Within HSE, Cl_O (4-fold site) in La4O12Zr3 (#148) (substituted fraction x = 1/24) is found to have a calculated widest gap near the Fermi level of 4.968 eV, a calculated gap between filled and empty levels of 0.000 eV, a net spin moment of the cell of 1 μB and a largest spin moment on one atom of 0.141 μB.